DFT results

r2SCAN on HSE06 geometries run on monoclinic zirconia, point defect Ir_Zr, charge -2, spin 1/2, about C1 symmetry, nucleus: O with 1 Ir at 1.99 Å and 3 Zr at 2.12 to 2.28 Å, 1.99 Å from the atom with the most spin (remark: this charge is never the stable one) finished: electric quadrupole interaction constant eQV_zz/h of O-17 = -2.50 MHz, ∫(ρ↑ − ρ↓) dV over the atom's Voronoi cell = 0.067 electrons